Computed values

We ran transition-state theory on r2SCAN+rVV10 with PBEsol's prefactor on a single Cu adatom at a B step (with a triangular microfacet) of Rh(111) (remark: this method missed its lab check on barriers; the slab's magnetism may be an artefact) and found that its rate per path of hopping on the terrace (25 °C) is 1.5e+10 s⁻¹ and its rate per path of hopping on the terrace (100 °C) is 4.1e+10 s⁻¹. When interstitial O in a stack of amorphous Al₂O₃ between Mo(110) electrodes with 6.2 more O per nm² (in the electrode, 3.3 Å from interface 1, 8.9×10¹³ cm⁻²) is calculated with r²SCAN (remark: one site in one model; not checked against measurements), the formation energy at the electrode's Fermi level (against O2 molecules) is -1.13 eV. When the gas-phase dissociative ionization e⁻ + AlMe(OH)2 → Al(OH)2⁺ + CH3 + 2 e⁻ is calculated with r2SCAN-D4//ωB97X-D3(BJ) (remark: not checked against measurements; a structure keeps a stray imaginary mode), the thermochemical threshold energy at 0 K is 10.71 eV. When gaseous FeOBr (name: bromooxoiron) is calculated with ωB97M-V without VV10//ωB97X-D3(BJ) (remark: not checked against measurements), the mean static electronic polarizability is 8.47 Å³.